Calculated properties

[HSE06] rhombohedral ZnFr4AsP (R3m, #160): formation energy = -0.38 eV/atom
[r2SCAN] monoclinic HgBa2SOBr2 (Cm, #8): formation energy = -2.03 eV/atom